Calculated properties

Compound; Space group; System; expt.; Method; Remark; Result
ordered Sc0.25Ga0.25Al0.5N; No. 65; pressure: 6 GPa; -; HSE06; -; "lattice constant a 5.899 Å; lattice constant b 8.345 Å; lattice constant c 2.974 Å; density 5.096 g/cm³; mean distance to the nearest neighbour 2.069 Å; mean distance from the Ga site to its 6 nearest neighbours 2.055 Å"
ReCuO4; No. 110; -; -; r2SCAN; -; calculated smallest direct gap 1.643 eV
Al2Co3; No. 123; -; -; r2SCAN; -; net magnetic moment 0.5 μB per atom
Al2NiCo3; No. 8; +1.6% (100) biaxial strain; -; optB88-vdW; -; calculated band gap 0.0 eV
NiGeSe2; No. 129; -; -; r²SCAN+rVV10; -; "density 5.692 g/cm³; mean distance to the nearest neighbour 2.412 Å; lattice constant a 4.510 Å; lattice constant c 8.297 Å; mean distance from the Se site to its 4 nearest neighbours 2.493 Å"
CoIr3; I4/mmm; -; -; PBEsol; -; net magnetic moment 0.3 μB per atom
1T-SiTe2; No. 164; ε_[11-20] = +1.5%, uniaxial; -; HISS; doubtful: the k-mesh, or the interpolation on it, may be too coarse; "density of states within about 0.2 eV of the Fermi level 0.283 states/eV per atom; mean Fermi velocity 5.105 10⁵ m/s"
AlCuS2; No. 8; -; AlCuS2 (chalcopyrite, I-42d): refractive index 2.4; HSE06; -; "onset of strong absorption (10 per μm) 3.103 eV; reflectance at 589 nm 20.10 %; refractive index at 589 nm 2.625; extinction coefficient at 589 nm 0.026; refractive index at 193 nm 2.830; extinction coefficient at 193 nm 1.186"